Calculated properties

When intermetallic Y$_3$Pt$_4$ (No. 148) is calculated with DFT-PBEsol, the density of states within about 0.4 eV of the Fermi energy is 0.420 states/eV per atom.
When HfTi2N3 (P2/m) is calculated with DFT-PBE, the density of states within about 0.4 eV of the Fermi energy is 0.411 states/eV per atom.
We ran rSCAN on a neutral C interstitial in YSc3B8 (P6/mmm) (24-atom cell) and found that its density of states within about 0.4 eV of the Fermi energy is 0.268 states/eV per atom.
When a zinc substitutional on aluminum (ZnAl) in titanium tantalum aluminum carbide (TiTaAlC) (No. 164) (1 out of 8) is calculated with r²SCAN+SOC, the density of states within about 0.4 eV of the Fermi energy is 0.314 states/eV per atom.
When Pt substituting for Fe in Co4Al3Fe (Im-3m) (1 in 4) is calculated with DFT-PBE, the density of states within about 0.4 eV of the Fermi energy is 0.544 states/eV per atom, the electron spin polarization in an energy window around E$_F$ is 17.08 %, the total magnetization of the cell is 17.99 Bohr magnetons and the largest atomic spin magnetic moment is 2.687 Bohr magnetons.
When titanium vanadium oxide (TiVO$_4$) (No. 4) is calculated with r²SCAN+rVV10, the density of states within about 0.4 eV of the Fermi energy is 0.231 states/eV per atom, the electron spin polarization in an energy window around E$_F$ is 96.86 % and the largest atomic spin magnetic moment is 1.012 Bohr magnetons.
When Cl substituting for O in Ba2CuO2Se (P4/mmm) (1 in 8) is calculated with DFT-PBE (remark: doubtful), the density of states within about 0.4 eV of the Fermi energy is 0.174 states/eV per atom.
When TaSiC$_2$ (No. 156) is calculated with LAK, the density of states within about 0.4 eV of the Fermi energy is 0.200 states/eV per atom.
When molybdenum nitride (MoN) (No. 194) is calculated with r²SCAN+SOC, the density of states within about 0.4 eV of the Fermi energy is 0.381 states/eV per atom.
When ordered Ta$_{0.2}$Nb$_{0.8}$N (No. 187) is calculated with DFT (LDA), the density of states within about 0.4 eV of the Fermi energy is 0.156 states/eV per atom.
We ran PBE+D3(BJ) on a gallium substitutional on germanium (GaGe) (next to 1 C) in Ge$_2$SiC (No. 156) (1 out of 18) and found that its density of states within about 0.4 eV of the Fermi energy is 0.166 states/eV per atom.
When a neutral Se vacancy in CdMnSSe (R3m) (32-atom cell) is calculated with DFT-PBEsol, the density of states within about 0.4 eV of the Fermi energy is 0.238 states/eV per atom, the total magnetization of the cell is 0.067 Bohr magnetons and the largest atomic spin magnetic moment is 4.149 Bohr magnetons.